{"compound": "Hf3Ni3Ge2Si", "space_group": "P-62m", "system": "+3.6% biaxial strain in the (10-10) plane", "method": "vdW-DF-cx", "theoretical band gap [eV]": 0.00}
{"compound": "C₂₀H₁₈N₄", "space_group": "#2", "method": "rVV10", "theoretical band gap [eV]": 1.73}